## AcPuO4(OH)2 [P-1, No. 2]
r2SCAN+U results
net magnetization: 0.00 μB per atom

## Sc3AsP [Pmmn, No. 59]
r2SCAN results
net magnetization: 0.00 μB per atom